Calculated properties

Formula; System; Method; Remark; Shortest bond length Si-Si [Å]; Longest bond length Si-Si [Å]; Bond length Si-O (to the adsorbate) [Å]
clean (100) surface of silicon with p(2×2) ordering of buckled dimers; "surface Si atom (bonded to 3 Si, and to O of the adsorbate; 0.3 Å below the adsorbate-free surface's top heavy atom; one of 2 alike) beside reacted H2O2 (split into 2 × OH (on Si)), surface coverage 0.85 nm⁻²"; r²SCAN+rVV10; other products may be lower; 2.36; 2.40; 1.67